We ran r2SCAN on r2SCAN+rVV10 geometries on a surface Mo atom (bonded to 10 Mo, and to O of the adsorbate; 0.2 Å above the adsorbate-free surface's top heavy atom; one of 3 alike) beside intact adsorbed Hf(OEt)4 on bare Mo(110) surface (θ = 0.65 nm⁻²) and found that its Mo Bader charge (ground state) is 0.29 e, its Mo Bader charge (core-hole state, incl. hole charge) is -0.16 e and its spread of the Mo 3d5/2 initial-state shifts across like atoms (highest minus lowest) is 0.20 eV.